| Crystal | Space group | Theory | Result |
|---|---|---|---|
| Zr2AgAl3 | R-3m, #166 | r²SCAN | absorption cross section per particle volume (C_abs/V) for a small sphere immersed in water, 400 to 700 nm 14 μm²/μm³; absorption cross section per particle volume (C_abs/V) for a small sphere immersed in water, 700 to 1350 nm 5.7 μm²/μm³ |
| CsLi2Sb | Pmmn, #59 | r2SCAN+rVV10 | valence-band separation Ev1 − Ev2 0.23 eV |